Simulation summary

AlGaSeS, sheet
functional: GGA-PBEsol
remark: doubtful: the cell and its end members may not have kept one structure
enthalpy of mixing from the two-dimensional end members Al2SeS and Ga2SeS of the same structure type: -23.45 meV per atom

ordered Ga0.6Al0.4As0.2Sb0.8 (space group Imm2)
functional: rSCAN
theoretical VBM–CBM gap: 0.63 eV

ordered LiTa0.5Nb0.5O3 (11-20) surface (space group R-3), 7.8 Å thick film
functional: GGA-PBE
mean nearest-neighbour distance: 1.904 Å
distance between the top and bottom atomic planes of the slab: 7.148 Å
shortest nearest-neighbor distance: 1.776 Å

TiTaAgAl3 (space group Amm2)
functional: PET-MAD-S 1.6 (machine-learned potential)
average volume per atom: 16.2 Å³ per atom